[r²SCAN+rVV10 with HSE06 band edges] film of I4/mcm Mo2B(101) on Pnma YFeO3(001) (remark: this method failed a lab check: a barrier's change between two metals on one substrate): electron injection barrier = 0.89 eV, hole injection barrier = 2.74 eV
[r²SCAN+rVV10 with HSE06 band edges] film of Al(111) on spinel-type ZnAl2O4(001): electron injection barrier = 2.03 eV
[r²SCAN+rVV10] Pa-3 RuTe2(100) covered by F-43m CdTe(100): work of interfacial separation = 0.76 J/m^2, shortest nearest-neighbor distance across the interface = 2.84 Å, interfacial dipole = -0.22 eV
[r²SCAN+rVV10 with HSE06 band edges] film of P4/nmm HfSiS(001) on Fd-3m ZnAl2S4(100) (remark: this method failed a lab check: a barrier's change between two metals on one substrate): electron injection barrier = 0.72 eV, hole injection barrier = 2.69 eV
[r2SCAN] substitutional Sb on the Ge site at the NiGe(101)/Ge(111) interface, 1.79 x 10^14 cm^-2 (remark: an idealized interface; this method failed its lab check): Δφ_Bn, doped minus clean interface = 0.05 eV
[r²SCAN+rVV10] F-43m SiGe(110) covered by P21/c LaTaO4(100): work of interfacial separation = 1.05 J/m^2, shortest nearest-neighbor distance across the interface = 1.73 Å, interfacial dipole = -2.04 eV
[dielectric-dependent PBE0] Sr0.9Hf0.1O1.1/single-layer WS2 heterojunction (remark: a learned potential made the glass; this method failed its lab check): computed band-gap energy of the gate insulator = 4.348 eV
[r²SCAN with HSE06 band edges] LaIr5 on CdTe(110) (remark: this method failed its lab check): electron injection barrier = -0.08 eV, hole injection barrier = 1.32 eV